Computed values

Crystal, Method, Interfacial energy [J m⁻²]
LaPd3 in contact with BeTe (001), DFT-r2SCAN, -0.22